{"formula": "Ba(H2PO4)2", "sg": "Pccn, orthorhombic", "xc": "r2SCAN meta-GGA", "pressure coefficient of the band gap dE_g/dP [meV/GPa]": 94.9, "calculated derivative of the band gap with respect to ln V [eV]": -3.19, "calculated dE_g^dir/d ln V [eV]": -3.19, "bulk modulus of elasticity [GPa]": 33.6}
{"formula": "Sc4AuGa3", "sg": "Pmm2, orthorhombic", "xc": "r2SCAN meta-GGA", "remark": "metallic, and in good metals electrons carry most of the heat", "Pugh's ductility index (B/G)": 2.16, "longitudinal elastic wave velocity (vl) [km/s]": 4.75, "transverse elastic wave velocity vt [km/s]": 2.54, "Debye-averaged speed of sound [km/s]": 2.84, "TD [K]": 313, "minimal lattice thermal conductivity (k_min) [W/mK]": 0.75}
{"formula": "NbVMn4", "sg": "F-43m, cubic", "xc": "r2SCAN meta-GGA", "volume-normalized absorption cross section of a small nanosphere in water (400–700 nm) [μm²/μm³]": 10, "volume-normalized absorption cross section of a small nanosphere in water (700–1350 nm) [μm²/μm³]": 3.6}
{"formula": "BaLaGa4", "sg": "Immm, orthorhombic", "xc": "r2SCAN meta-GGA", "principal EFG component Vzz at the Ba site [×10²¹ V/m²]": 6.03, "EFG asymmetry (Ba)": 0.70, "absolute value of eQV_zz/h at the barium nucleus [MHz]": 34.4, "highest-frequency Ba NQR line [MHz]": 18.5, "principal EFG component Vzz at the La site [×10²¹ V/m²]": -5.14, "EFG asymmetry (La)": 0.33}
{"formula": "ZrMnSi", "sg": "Pnma, orthorhombic", "xc": "r2SCAN meta-GGA", "elastic shear modulus [GPa]": 99.4, "E [GPa]": 237, "Poisson's ratio (μ)": 0.19, "density [g/cm3]": 5.94, "bulk modulus of elasticity [GPa]": 127, "A^U": 0.23}
{"formula": "ordered ZnTe0.5Se0.5", "sg": "R3m, rhombohedral", "xc": "HSE06 hybrid DFT", "calculated energy band gap [eV]": 1.55, "expt.": "ZnTe0.5Se0.5 (alloy, F-43m): band gap = 2.12 eV"}
{"formula": "Cu3Cr4S8", "sg": "R3m, rhombohedral", "xc": "r2SCAN + spin-orbit coupling", "orbital moment per Cu atom (M ∥ c) [Bohr magnetons]": 0.009, "orbital moment μL of Cu for spins parallel to the a axis [Bohr magnetons]": 0.013}
{"formula": "Zr2Ta3Ge4", "sg": "P21/c", "xc": "r2SCAN meta-GGA", "density of states at the Fermi level with spin-orbit coupling [per eV per atom]": 0.34}